Relaxed structures from a DFT study of Mg on Si's site at the C core of the basal 90° Shockley partial in SiC (P63mc)

They can include metastable forms and reference structures, such as a clean host or a free molecule. Learned potentials proposed many of the starting structures, and made any amorphous part.

The defect in the dipole's cell (C448MgSi447, net moment 2 μB), relaxed in r2SCAN:
896
Lattice="19.5527 -20.1928 -1.5565 17.7566 20.1928 1.5522 0 0 12.3107" pbc="T T T"
C 8.884 -5.509 -0.057
Si 8.933 -2.421 -0.148
C 17.579 -17.965 -0.012
Si 19.369 -17.342 -0.007
C 19.454 -15.449 -0.009
Si 15.939 -14.795 -0.01
Si 21.242 -14.823 -0.009
C 15.97 -12.905 -0.011
C 21.283 -12.921 -0.012
Si 14.206 -12.276 -0.012
Si 19.512 -12.288 -0.011
Si 24.851 -12.307 -0.019
C 14.205 -10.403 -0.013
C 19.521 -10.397 -0.012
C 24.865 -10.396 -0.014
Si 12.43 -9.792 -0.014
Si 17.743 -9.767 -0.011
Si 23.084 -9.754 -0.013
Si 28.433 -9.756 -0.016
C 12.412 -7.918 -0.019
C 17.723 -7.876 -0.011
C 23.077 -7.844 -0.011
C 28.442 -7.828 -0.01
Si 8.881 -7.359 -0.032
Si 14.171 -7.283 -0.014
Si 19.491 -7.242 -0.011
Si 24.858 -7.196 -0.01
Si 30.235 -7.202 -0.018
C 14.128 -5.404 -0.013
C 19.439 -5.353 -0.01
C 24.831 -5.285 -0.005
C 30.261 -5.286 -0.021
Si 10.643 -4.902 -0.013
Si 5.406 -4.816 -0.016
Si 15.874 -4.748 -0.012
Si 21.204 -4.707 -0.011
Si 32.082 -4.687 -0.011
Si 26.62 -4.617 0.03
C 10.631 -3.069 0.006
C 5.488 -2.929 -0.011
C 15.767 -2.856 -0.01
C 21.09 -2.812 -0.014
C 32.164 -2.782 -0.016
Si 13.978 -2.251 -0.008
Si 3.787 -2.239 0.016
Si 19.271 -2.198 -0.01
Si 24.644 -2.115 0.01
Si 30.376 -2.106 -0.029
C 13.761 -0.362 0.001
C 19.067 -0.313 -0.005
C 36.011 -0.303 -0.004
C 26.566 -2.683 0.09
C 4.053 -0.346 0.077
Si 5.927 0.244 0.134
Si 11.974 0.266 0.11
Si 27.172 0.538 0.368
Si 9.375 0.214 1.261
C 8.054 -3.045 1.389
Si 25.081 0.535 1.401
C 8.959 2.103 1.43
C 20.23 -17.98 1.536
Si 22.038 -17.361 1.54
C 22.118 -15.465 1.531
C 16.806 -15.433 1.528
Si 18.584 -14.808 1.528
Si 23.917 -14.849 1.524
C 13.326 -12.883 1.528
C 18.623 -12.912 1.527
C 23.952 -12.937 1.522
Si 16.857 -12.282 1.527
Si 22.178 -12.294 1.526
C 11.549 -10.412 1.526
C 16.86 -10.399 1.526
C 22.191 -10.394 1.526
C 27.539 -10.404 1.522
Si 9.772 -9.81 1.525
Si 15.085 -9.777 1.526
Si 20.409 -9.762 1.527
Si 25.76 -9.752 1.524
C 9.764 -7.946 1.513
C 15.063 -7.893 1.523
C 20.393 -7.863 1.528
C 25.762 -7.83 1.528
Si 11.53 -7.33 1.528
Si 16.825 -7.257 1.526
Si 22.168 -7.225 1.528
Si 27.549 -7.185 1.534
C 6.251 -5.463 1.521
C 11.51 -5.469 1.532
C 16.773 -5.371 1.527
C 22.121 -5.331 1.529
C 27.558 -5.266 1.545
Si 8.022 -4.891 1.469
Si 13.241 -4.786 1.527
Si 18.528 -4.726 1.527
Si 23.894 -4.675 1.531
Si 29.385 -4.654 1.532
C 2.888 -2.872 1.547
C 13.161 -2.894 1.535
C 18.412 -2.833 1.527
C 23.779 -2.781 1.533
C 29.456 -2.757 1.533
Si 6.362 -2.363 1.54
Si 11.389 -2.308 1.533
Si 16.608 -2.217 1.531
Si 21.942 -2.175 1.529
Si 33.118 -2.172 1.528
C 16.389 -0.331 1.545
C 21.699 -0.293 1.527
C 33.361 -0.28 1.501
Si 19.901 0.329 1.535
Si 35.162 0.337 1.526
Si 29.927 0.395 1.524
C 14.379 2.18 1.538
C 19.726 2.221 1.536
C 24.912 2.386 1.549
Si 10.746 2.769 1.516
Si 16.154 2.822 1.537
Si 21.47 2.865 1.536
Si 31.858 2.894 1.544
C 5.246 4.699 1.539
C 10.683 4.669 1.529
C 16.066 4.713 1.537
C 21.396 4.749 1.542
C 31.921 4.78 1.543
Si 7.053 5.312 1.511
Si 12.468 5.32 1.534
Si 17.837 5.355 1.538
Si 23.147 5.403 1.549
Si 28.426 5.457 1.548
C 7.075 7.234 1.527
C 12.442 7.231 1.537
C 17.797 7.251 1.541
C 23.118 7.282 1.546
C 28.426 7.322 1.542
Si 10.654 7.862 1.537
Si 16.012 7.871 1.54
Si 21.341 7.886 1.543
Si 26.651 7.914 1.548
C 10.658 9.779 1.541
C 16.007 9.766 1.542
C 21.328 9.764 1.542
C 26.643 9.775 1.539
Si 14.23 10.405 1.542
Si 19.557 10.395 1.543
Si 24.866 10.38 1.541
C 24.864 12.248 1.537
C 14.252 12.311 1.546
C 19.571 12.286 1.545
Si 16.04 12.931 1.547
Si 21.346 12.897 1.544
C 21.388 14.779 1.546
Si 27.663 -2.092 1.606
C 11.139 -0.413 1.619
C 1.344 -0.317 1.554
Si 3.15 0.303 1.573
Si 14.565 0.287 1.565
C 3.351 2.194 1.555
C 30.084 2.289 1.558
Si 5.178 2.799 1.55
Si 26.663 2.991 1.6
C 26.665 4.846 1.573
C 16.096 14.825 1.55
Si 17.892 15.45 1.551
C 18.005 17.346 1.558
Si 16.256 17.995 1.554
C 28.157 -0.238 1.736
C 6.738 -0.528 1.772
C 8.26 -0.535 2.505
Si 8.802 -2.363 2.922
Si 8.882 -7.346 3.049
C 8.878 -5.486 3.027
Si 24.686 -2.119 3.042
C 24.415 -0.237 2.998
C 30.821 -0.248 3.015
Si 22.56 0.36 3.044
Si 7.936 2.729 2.982
C 7.95 4.649 3.03
C 17.574 -17.964 3.067
Si 19.366 -17.341 3.072
C 19.452 -15.448 3.069
Si 15.95 -14.782 3.068
Si 21.24 -14.822 3.068
C 15.977 -12.898 3.067
C 21.282 -12.92 3.065
Si 14.209 -12.278 3.068
Si 19.511 -12.288 3.066
Si 24.853 -12.308 3.058
C 14.207 -10.406 3.066
C 19.52 -10.396 3.066
C 24.866 -10.396 3.063
Si 12.433 -9.798 3.064
Si 17.742 -9.767 3.066
Si 23.084 -9.755 3.065
Si 28.433 -9.755 3.064
C 12.419 -7.93 3.06
C 17.72 -7.875 3.065
C 23.077 -7.844 3.066
C 28.442 -7.827 3.073
Si 14.175 -7.285 3.061
Si 19.49 -7.242 3.066
Si 24.859 -7.198 3.067
Si 30.235 -7.202 3.075
C 14.134 -5.407 3.06
C 19.436 -5.353 3.066
C 24.833 -5.288 3.067
C 30.263 -5.286 3.084
Si 5.406 -4.821 3.071
Si 10.617 -4.836 3.052
Si 15.875 -4.746 3.066
Si 21.201 -4.708 3.066
Si 32.088 -4.695 3.074
Si 26.623 -4.619 3.074
C 5.49 -2.943 3.085
C 10.57 -2.941 3.06
C 15.771 -2.853 3.07
C 21.082 -2.816 3.066
C 32.184 -2.8 3.079
C 26.574 -2.687 3.077
Si 3.781 -2.248 3.088
Si 13.98 -2.246 3.078
Si 19.265 -2.199 3.067
Si 30.414 -2.111 3.07
C 13.703 -0.362 3.128
C 3.969 -0.35 3.117
C 19.05 -0.315 3.063
C 36.001 -0.302 3.077
Si 0.503 0.322 3.097
Si 17.249 0.311 3.073
Si 32.564 0.361 3.053
C 6.064 2.133 3.074
C 11.661 2.128 3.083
C 17.071 2.205 3.073
C 22.356 2.247 3.077
C 32.711 2.255 3.077
C 27.527 2.377 3.147
Si 13.455 2.787 3.082
Si 18.826 2.843 3.072
Si 24.072 2.929 3.098
Si 34.485 2.871 3.078
Si 29.277 2.999 3.093
C 13.376 4.685 3.075
C 18.741 4.731 3.077
C 24.031 4.801 3.099
C 29.3 4.851 3.082
Si 9.757 5.287 3.064
Si 15.157 5.337 3.078
Si 20.5 5.373 3.08
Si 25.783 5.444 3.106
Si 31.07 5.436 3.082
C 9.756 7.215 3.073
C 15.121 7.241 3.079
C 20.463 7.262 3.081
C 25.77 7.31 3.091
Si 7.976 7.868 3.069
Si 13.333 7.863 3.079
Si 18.682 7.878 3.08
Si 23.993 7.902 3.085
Si 29.31 7.917 3.082
C 13.332 9.771 3.081
C 18.672 9.765 3.081
C 23.983 9.768 3.08
Si 11.554 10.425 3.08
Si 16.898 10.4 3.082
Si 22.21 10.388 3.081
C 11.569 12.348 3.084
C 16.919 12.298 3.084
C 22.214 12.268 3.082
Si 18.699 12.917 3.085
Si 23.987 12.863 3.077
Si 13.367 12.954 3.084
C 18.753 14.808 3.089
C 13.412 14.854 3.085
Si 20.538 15.426 3.088
Si 15.222 15.468 3.088
C 15.329 17.367 3.09
Si 18.91 17.979 3.098
Si 5.76 0.242 3.158
Si 11.824 0.229 3.194
Si 27.877 0.565 3.441
Si 8.327 0.219 4.31
C 8.055 -3.01 4.508
Si 29.971 0.541 4.473
C 8.791 2.086 4.509
C 20.229 -17.978 4.61
Si 22.035 -17.358 4.615
C 22.118 -15.463 4.606
C 16.804 -15.435 4.607
Si 18.583 -14.81 4.608
Si 23.918 -14.847 4.599
C 13.323 -12.89 4.607
C 18.623 -12.913 4.606
C 23.953 -12.936 4.598
Si 16.857 -12.282 4.606
Si 22.178 -12.294 4.603
C 11.55 -10.412 4.603
C 16.86 -10.399 4.605
C 22.191 -10.394 4.604
C 27.537 -10.403 4.599
Si 9.774 -9.812 4.6
Si 15.085 -9.776 4.604
Si 20.409 -9.761 4.604
Si 25.759 -9.75 4.603
C 9.767 -7.948 4.587
C 15.064 -7.893 4.601
C 20.394 -7.861 4.604
C 25.761 -7.827 4.607
Si 11.53 -7.327 4.59
Si 16.826 -7.257 4.603
Si 22.171 -7.222 4.605
Si 27.544 -7.176 4.612
C 6.256 -5.464 4.602
C 11.509 -5.462 4.582
C 16.774 -5.373 4.604
C 22.127 -5.325 4.605
C 27.535 -5.242 4.624
Si 8.02 -4.872 4.562
Si 13.251 -4.8 4.6
Si 18.528 -4.727 4.605
Si 23.905 -4.668 4.604
Si 29.34 -4.603 4.609
C 2.889 -2.865 4.628
C 13.184 -2.92 4.606
C 18.415 -2.835 4.606
C 23.813 -2.766 4.595
C 29.339 -2.629 4.605
Si 11.419 -2.364 4.623
Si 6.373 -2.299 4.619
Si 16.616 -2.217 4.609
Si 21.954 -2.173 4.597
Si 33.128 -2.173 4.61
C 1.358 -0.317 4.645
C 16.416 -0.332 4.611
C 21.701 -0.293 4.572
C 33.361 -0.281 4.608
Si 14.608 0.288 4.628
Si 19.9 0.328 4.591
Si 35.159 0.338 4.619
Si 25.121 0.387 4.597
C 3.365 2.189 4.639
C 14.4 2.182 4.613
C 19.722 2.22 4.61
C 24.959 2.285 4.63
C 30.142 2.391 4.621
Si 10.684 2.695 4.598
Si 5.198 2.785 4.633
Si 16.164 2.825 4.614
Si 21.464 2.865 4.613
Si 31.892 2.937 4.618
C 10.651 4.629 4.606
C 5.253 4.69 4.618
C 16.072 4.716 4.615
C 21.394 4.751 4.618
C 26.663 4.833 4.648
C 31.941 4.808 4.619
Si 7.059 5.301 4.59
Si 12.452 5.3 4.613
Si 17.84 5.357 4.616
Si 23.14 5.416 4.626
Si 28.426 5.447 4.631
C 7.077 7.228 4.604
C 12.434 7.221 4.615
C 17.799 7.252 4.618
C 23.114 7.29 4.624
C 28.426 7.315 4.623
Si 10.652 7.863 4.611
Si 16.014 7.872 4.618
Si 21.339 7.889 4.621
Si 26.651 7.912 4.626
C 10.658 9.78 4.616
C 16.007 9.767 4.62
C 21.327 9.766 4.62
C 26.643 9.773 4.617
Si 14.23 10.407 4.619
Si 19.556 10.396 4.621
Si 24.868 10.382 4.618
C 14.252 12.314 4.622
C 19.57 12.286 4.623
C 24.866 12.252 4.615
Si 16.04 12.932 4.623
Si 21.345 12.896 4.622
C 16.096 14.826 4.626
C 21.386 14.777 4.625
Si 17.891 15.451 4.629
C 18.004 17.35 4.636
Si 16.253 17.995 4.632
Si 27.382 -2.063 4.672
C 6.585 -0.402 4.703
Si 3.176 0.299 4.673
Si 26.669 2.973 4.674
C 11.03 -0.532 4.814
C 26.896 -0.232 4.797
C 9.48 -0.56 5.511
Si 8.979 -2.387 5.977
C 17.579 -17.965 6.143
Si 19.369 -17.342 6.149
C 19.455 -15.449 6.147
Si 15.939 -14.795 6.145
Si 21.243 -14.823 6.146
C 15.97 -12.906 6.144
C 21.284 -12.921 6.143
Si 14.206 -12.276 6.144
Si 19.512 -12.288 6.144
Si 24.853 -12.307 6.137
C 14.205 -10.403 6.142
C 19.521 -10.397 6.143
C 24.865 -10.396 6.141
Si 12.43 -9.793 6.141
Si 17.744 -9.767 6.143
Si 23.084 -9.755 6.143
Si 28.432 -9.756 6.139
C 12.413 -7.919 6.136
C 17.723 -7.876 6.141
C 23.076 -7.844 6.144
C 28.442 -7.827 6.146
Si 8.883 -7.357 6.123
Si 14.174 -7.286 6.141
Si 19.491 -7.242 6.143
Si 24.858 -7.196 6.146
Si 30.235 -7.203 6.138
C 8.89 -5.507 6.097
C 14.134 -5.411 6.141
C 19.44 -5.353 6.142
C 30.261 -5.286 6.134
Si 10.646 -4.895 6.136
Si 5.407 -4.813 6.139
Si 15.879 -4.751 6.144
Si 21.204 -4.707 6.142
Si 32.082 -4.687 6.144
C 10.656 -3.065 6.141
C 5.488 -2.926 6.145
C 15.781 -2.861 6.148
C 21.092 -2.812 6.139
C 32.164 -2.782 6.14
Si 19.274 -2.199 6.142
Si 30.376 -2.107 6.127
C 19.074 -0.313 6.139
C 24.237 -0.261 6.1
C 30.643 -0.215 6.079
Si 17.264 0.31 6.149
Si 22.493 0.35 6.124
Si 32.497 0.372 6.125
C 11.688 2.133 6.134
C 22.347 2.245 6.148
Si 7.948 2.732 6.094
Si 13.469 2.797 6.149
C 7.954 4.653 6.125
Si 9.753 5.303 6.136
C 9.754 7.227 6.145
Si 7.975 7.871 6.145
C 24.83 -5.285 6.15
Si 26.62 -4.617 6.185
C 26.566 -2.683 6.245
Si 13.996 -2.255 6.15
Si 3.788 -2.238 6.172
Si 24.644 -2.116 6.165
C 13.802 -0.367 6.165
C 4.051 -0.345 6.234
C 36.011 -0.303 6.152
Si 12.013 0.243 6.189
Si 0.498 0.323 6.171
C 6.095 2.144 6.189
C 17.072 2.203 6.153
C 32.699 2.257 6.156
C 27.516 2.354 6.226
Si 18.826 2.841 6.153
Si 24.066 2.933 6.152
Si 29.269 2.947 6.175
Si 34.481 2.868 6.159
C 13.382 4.693 6.151
C 18.742 4.729 6.155
C 24.028 4.802 6.157
C 29.294 4.82 6.168
Si 15.16 5.34 6.153
Si 20.501 5.372 6.158
Si 25.782 5.442 6.18
Si 31.064 5.424 6.16
C 15.124 7.243 6.155
C 20.463 7.261 6.159
C 25.769 7.309 6.167
Si 13.334 7.864 6.153
Si 18.683 7.878 6.158
Si 23.993 7.901 6.163
Si 29.311 7.918 6.16
C 13.334 9.77 6.156
C 18.672 9.765 6.159
C 23.983 9.768 6.158
Si 11.556 10.419 6.157
Si 16.898 10.4 6.159
Si 22.21 10.388 6.159
C 11.575 12.336 6.162
C 16.918 12.299 6.162
C 22.216 12.268 6.16
Si 18.699 12.918 6.163
Si 23.99 12.863 6.156
Si 13.37 12.951 6.163
C 18.753 14.809 6.166
C 13.418 14.85 6.168
Si 20.537 15.429 6.167
Si 15.225 15.467 6.167
C 15.335 17.365 6.171
Si 18.911 17.98 6.179
Si 5.927 0.248 6.289
Si 27.171 0.538 6.524
Si 9.396 0.228 7.375
C 8.071 -3.028 7.523
Si 8.028 -4.879 7.615
C 11.113 -0.478 7.601
Si 25.08 0.534 7.557
C 8.962 2.107 7.571
C 20.231 -17.98 7.691
Si 22.038 -17.361 7.696
C 22.119 -15.465 7.687
C 16.806 -15.432 7.683
Si 18.584 -14.808 7.684
Si 23.919 -14.849 7.68
C 13.326 -12.883 7.683
C 18.623 -12.913 7.683
C 23.953 -12.937 7.678
Si 16.857 -12.282 7.682
Si 22.178 -12.294 7.681
C 11.549 -10.412 7.682
C 16.861 -10.399 7.681
C 22.191 -10.394 7.682
C 27.538 -10.403 7.677
Si 9.773 -9.81 7.68
Si 15.085 -9.778 7.681
Si 20.409 -9.762 7.682
Si 25.76 -9.751 7.68
C 9.765 -7.945 7.668
C 15.064 -7.896 7.68
C 20.392 -7.863 7.682
C 25.762 -7.829 7.684
Si 11.531 -7.33 7.681
Si 16.828 -7.261 7.68
Si 22.168 -7.225 7.683
Si 27.549 -7.185 7.689
C 6.256 -5.457 7.675
C 11.512 -5.469 7.684
C 16.779 -5.381 7.679
C 22.121 -5.331 7.684
C 27.558 -5.266 7.701
Si 13.25 -4.794 7.68
Si 18.532 -4.729 7.682
Si 23.893 -4.675 7.687
Si 29.385 -4.654 7.687
C 2.887 -2.871 7.702
C 13.183 -2.91 7.689
C 18.424 -2.838 7.681
C 23.778 -2.781 7.688
C 29.456 -2.757 7.688
Si 6.372 -2.357 7.688
Si 11.42 -2.326 7.678
Si 16.625 -2.221 7.688
Si 21.942 -2.175 7.684
Si 33.118 -2.172 7.683
C 1.343 -0.316 7.71
C 16.435 -0.335 7.684
C 21.699 -0.293 7.681
C 33.361 -0.28 7.657
Si 3.149 0.304 7.729
Si 14.61 0.268 7.724
Si 19.9 0.326 7.688
Si 35.161 0.337 7.681
Si 29.927 0.395 7.679
C 3.351 2.195 7.711
C 14.383 2.172 7.695
C 19.726 2.219 7.691
C 30.084 2.289 7.713
C 24.912 2.386 7.704
Si 5.179 2.8 7.705
Si 10.75 2.793 7.668
Si 16.151 2.818 7.693
Si 21.469 2.864 7.691
Si 31.858 2.894 7.7
C 5.247 4.7 7.694
C 10.674 4.695 7.665
C 16.069 4.713 7.692
C 21.396 4.749 7.698
C 26.665 4.846 7.728
C 31.921 4.78 7.699
Si 7.056 5.311 7.666
Si 12.466 5.326 7.688
Si 17.838 5.354 7.694
Si 23.146 5.403 7.705
Si 28.426 5.457 7.703
C 7.077 7.234 7.683
C 12.443 7.237 7.692
C 17.798 7.251 7.696
C 23.118 7.282 7.702
C 28.426 7.321 7.698
Si 10.653 7.862 7.689
Si 16.013 7.872 7.695
Si 21.341 7.886 7.699
Si 26.651 7.914 7.703
C 10.657 9.779 7.695
C 16.007 9.767 7.697
C 21.328 9.764 7.698
C 26.644 9.775 7.694
Si 14.229 10.405 7.698
Si 19.557 10.395 7.698
Si 24.867 10.381 7.696
C 24.866 12.249 7.693
C 14.252 12.312 7.701
C 19.571 12.287 7.701
Si 16.04 12.931 7.702
Si 21.346 12.897 7.699
C 16.096 14.825 7.705
C 21.388 14.78 7.702
Si 17.891 15.45 7.707
C 18.004 17.347 7.714
Si 16.256 17.995 7.71
Si 27.662 -2.092 7.761
Si 26.663 2.991 7.756
C 6.747 -0.522 7.927
C 28.157 -0.239 7.891
C 8.286 -0.526 8.648
Si 8.806 -2.36 9.063
Si 7.939 2.719 9.135
C 17.574 -17.964 9.223
Si 19.366 -17.341 9.227
C 19.452 -15.448 9.224
Si 15.95 -14.782 9.223
Si 21.24 -14.822 9.223
C 15.977 -12.898 9.222
C 21.282 -12.92 9.221
Si 14.209 -12.278 9.223
Si 19.511 -12.288 9.222
Si 24.855 -12.309 9.214
C 14.207 -10.406 9.222
C 19.521 -10.397 9.222
C 24.866 -10.397 9.219
Si 12.433 -9.797 9.22
Si 17.742 -9.768 9.221
Si 23.084 -9.755 9.221
Si 28.432 -9.755 9.219
C 12.419 -7.929 9.215
C 17.721 -7.877 9.221
C 23.077 -7.845 9.222
C 28.442 -7.827 9.228
Si 8.882 -7.344 9.202
Si 14.175 -7.286 9.218
Si 19.49 -7.243 9.222
Si 24.859 -7.198 9.222
Si 30.235 -7.203 9.23
C 8.877 -5.482 9.178
C 14.138 -5.409 9.218
C 19.438 -5.355 9.223
C 24.833 -5.288 9.223
C 30.263 -5.286 9.239
Si 5.407 -4.82 9.224
Si 10.618 -4.842 9.202
Si 15.889 -4.76 9.221
Si 21.202 -4.709 9.222
Si 32.088 -4.695 9.23
Si 26.623 -4.619 9.23
C 5.494 -2.941 9.233
C 10.57 -2.942 9.2
C 15.801 -2.885 9.226
C 21.085 -2.817 9.222
C 32.184 -2.801 9.235
C 26.573 -2.687 9.232
Si 14.025 -2.261 9.226
Si 3.783 -2.248 9.24
Si 19.269 -2.202 9.224
Si 24.685 -2.119 9.197
Si 30.413 -2.111 9.225
C 13.889 -0.443 9.249
C 19.057 -0.318 9.222
C 36.001 -0.301 9.233
C 24.413 -0.237 9.154
C 30.82 -0.248 9.17
Si 17.257 0.306 9.229
Si 22.557 0.359 9.201
Si 32.564 0.361 9.208
C 6.066 2.132 9.229
C 17.071 2.201 9.229
C 22.355 2.246 9.233
C 11.621 2.289 9.219
C 32.711 2.255 9.232
Si 13.433 2.788 9.226
Si 18.824 2.841 9.228
Si 34.485 2.871 9.233
Si 29.277 2.999 9.248
C 7.954 4.643 9.185
C 13.382 4.699 9.228
C 18.741 4.729 9.232
C 29.3 4.851 9.238
Si 9.757 5.293 9.216
Si 15.158 5.341 9.231
Si 20.5 5.372 9.235
Si 31.07 5.436 9.237
C 9.755 7.22 9.228
C 15.124 7.245 9.234
C 20.463 7.262 9.237
C 25.769 7.31 9.246
Si 7.977 7.869 9.225
Si 13.334 7.865 9.234
Si 18.682 7.877 9.235
Si 23.993 7.902 9.241
Si 29.311 7.917 9.237
C 13.332 9.772 9.237
C 18.672 9.765 9.237
C 23.983 9.769 9.236
Si 11.553 10.424 9.235
Si 16.898 10.4 9.237
Si 22.21 10.389 9.237
C 11.569 12.347 9.24
C 16.919 12.299 9.24
C 22.216 12.27 9.237
Si 18.699 12.918 9.24
Si 23.99 12.866 9.231
Si 13.367 12.953 9.239
C 18.753 14.808 9.244
C 13.412 14.854 9.241
Si 20.538 15.427 9.243
Si 15.222 15.468 9.244
C 15.329 17.367 9.246
C 3.972 -0.35 9.271
Si 5.764 0.243 9.309
Si 0.503 0.322 9.252
C 27.527 2.377 9.302
Si 24.071 2.929 9.254
C 24.031 4.8 9.254
Si 25.782 5.444 9.262
Si 18.91 17.98 9.254
Mg 11.879 0.217 9.445
Si 27.877 0.565 9.596
Si 8.332 0.21 10.477
Si 29.971 0.541 10.628
C 9.765 -7.947 10.741
Si 11.529 -7.327 10.745
C 11.505 -5.461 10.738
Si 8.018 -4.874 10.714
C 8.054 -3.011 10.657
C 21.699 -0.294 10.732
C 8.791 2.075 10.673
Si 10.676 2.72 10.734
Si 7.063 5.298 10.746
C 20.23 -17.978 10.765
Si 22.036 -17.358 10.77
C 22.118 -15.464 10.761
C 16.804 -15.435 10.762
Si 18.583 -14.809 10.764
Si 23.918 -14.847 10.755
C 13.323 -12.89 10.762
C 18.623 -12.913 10.762
C 23.953 -12.937 10.753
Si 16.857 -12.282 10.762
Si 22.178 -12.294 10.758
C 11.55 -10.412 10.759
C 16.86 -10.399 10.761
C 22.191 -10.394 10.759
C 27.537 -10.404 10.755
Si 9.773 -9.811 10.755
Si 15.085 -9.776 10.76
Si 20.409 -9.761 10.76
Si 25.76 -9.75 10.758
C 15.063 -7.893 10.759
C 20.394 -7.861 10.761
C 25.761 -7.827 10.762
Si 16.827 -7.26 10.762
Si 22.171 -7.223 10.761
Si 27.544 -7.176 10.767
C 6.255 -5.465 10.756
C 16.777 -5.379 10.765
C 22.127 -5.326 10.761
C 27.535 -5.242 10.78
Si 13.247 -4.797 10.753
Si 18.53 -4.729 10.762
Si 23.905 -4.668 10.76
Si 29.34 -4.603 10.764
C 2.89 -2.866 10.781
C 13.168 -2.909 10.756
C 18.42 -2.837 10.765
C 23.812 -2.766 10.752
C 29.338 -2.629 10.76
Si 11.386 -2.398 10.771
Si 6.37 -2.303 10.77
Si 16.621 -2.221 10.764
Si 21.953 -2.173 10.755
Si 33.128 -2.173 10.765
Si 27.381 -2.063 10.827
C 1.359 -0.317 10.8
C 16.434 -0.335 10.781
C 33.361 -0.281 10.763
Si 3.178 0.298 10.827
Si 14.614 0.271 10.762
Si 19.897 0.326 10.752
Si 35.159 0.338 10.774
Si 25.121 0.387 10.753
C 3.366 2.189 10.794
C 14.389 2.173 10.761
C 19.721 2.219 10.766
C 24.959 2.285 10.786
C 30.142 2.391 10.777
Si 5.2 2.784 10.789
Si 16.155 2.82 10.764
Si 21.462 2.864 10.769
Si 31.892 2.937 10.773
Si 26.669 2.973 10.829
C 5.255 4.689 10.774
C 10.642 4.653 10.775
C 16.07 4.713 10.769
C 21.393 4.75 10.774
C 26.663 4.833 10.804
C 31.941 4.809 10.774
Si 12.449 5.305 10.764
Si 17.839 5.355 10.771
Si 23.14 5.415 10.781
Si 28.426 5.447 10.786
C 7.08 7.226 10.76
C 12.435 7.224 10.77
C 17.799 7.251 10.774
C 23.114 7.29 10.779
C 28.426 7.315 10.779
Si 10.651 7.862 10.769
Si 16.014 7.873 10.773
Si 21.339 7.889 10.776
Si 26.651 7.913 10.782
C 10.657 9.779 10.773
C 16.007 9.768 10.775
C 21.327 9.766 10.775
C 26.643 9.773 10.772
Si 14.23 10.407 10.775
Si 19.556 10.396 10.776
Si 24.868 10.382 10.773
C 14.251 12.314 10.778
C 19.571 12.286 10.778
C 24.866 12.253 10.769
Si 16.04 12.932 10.779
Si 21.345 12.896 10.777
C 16.096 14.826 10.782
C 21.388 14.778 10.78
Si 17.891 15.451 10.784
C 18.004 17.35 10.791
Si 16.253 17.995 10.787
C 6.587 -0.405 10.853
C 26.896 -0.232 10.952
C 10.847 -0.632 11.235
C 9.419 -0.59 11.784
C 30.643 -0.215 12.235
C 24.237 -0.261 12.256
Si 0.499 0.323 12.326
Si 17.253 0.311 12.316
Si 22.493 0.35 12.281
Si 32.497 0.372 12.281
C 6.096 2.141 12.346
C 11.68 2.141 12.289
C 17.067 2.204 12.309
C 22.347 2.246 12.303
C 32.699 2.257 12.311
Si 7.948 2.727 12.256
Si 13.467 2.799 12.293
Si 18.824 2.84 12.308
Si 24.066 2.933 12.307
Si 29.269 2.947 12.331
Si 34.481 2.868 12.315
C 7.955 4.649 12.285
C 13.38 4.692 12.304
C 18.741 4.729 12.311
C 24.028 4.802 12.313
C 29.294 4.82 12.324
Si 9.754 5.301 12.303
Si 15.159 5.34 12.306
Si 20.5 5.372 12.313
Si 25.782 5.442 12.335
Si 31.064 5.425 12.315
C 9.755 7.225 12.31
C 15.123 7.242 12.31
C 20.463 7.261 12.315
C 25.769 7.309 12.322
Si 7.975 7.87 12.303
Si 13.334 7.864 12.308
Si 18.682 7.877 12.313
Si 23.993 7.901 12.318
Si 29.311 7.919 12.315
C 13.334 9.769 12.312
C 18.672 9.765 12.315
C 23.983 9.768 12.313
Si 11.556 10.419 12.313
Si 16.898 10.4 12.315
Si 22.21 10.388 12.314
C 11.575 12.336 12.317
C 16.918 12.299 12.317
C 22.216 12.268 12.315
Si 18.699 12.918 12.318
Si 23.989 12.862 12.31
Si 13.37 12.951 12.319
C 13.418 14.85 12.323
C 18.753 14.809 12.321
Si 20.538 15.429 12.322
Si 15.225 15.467 12.322
C 15.335 17.365 12.326
Si 18.912 17.98 12.333
C 27.516 2.354 12.381
